First-principles data

Cu(111) (clean surface), reaction C3H4F3S* → C3H4F3* + S* at a full inhibitor layer of CF3C2H4SH (bound by CF3C2H4SH → C3H4SF3* + ½ H2; 6.1 per nm²), surface cell area 1.48 nm² by r2SCAN+rVV10 (remark: a structure isn't fully relaxed) → S–C separation at the saddle point for the bond that breaks 2.61 Å, lower bound for the imaginary normal-mode frequency of the first-order saddle point 177 cm⁻¹, ZPVE contribution to the activation energy -0.06 eV